Calculated properties

According to DFT (r2SCAN), a Zn atom (bonded to 4 O at 1.92 to 2.04 Å) in amorphous phase of In-Ga-Zn-O with 3:2:1 cation stoichiometry (no defects, quench #5) (remark: such values missed their lab check; a learned potential made the glass; the sign means little, as η is near 1) has a ⁶⁷Zn NMR quadrupolar coupling parameter C_Q of -18.5 MHz and a quadrupolar asymmetry of 0.95.
According to r2SCAN+rVV10 on rev-vdW-DF2 geometries, an ordered monolayer of the carboxylic acid C5H10O2 (R-COOH → RCOO* + ½ H2, R = butyl) on bare WC(0001), ending in W (4.55 molecules per nm², 1 per cell) (remark: this kind of calculation missed its lab check; such changes were mostly too negative; a carboxylate has bent over, and binds through its carbon too) has a work-function modification Δϕ due to the coating of -0.86 eV.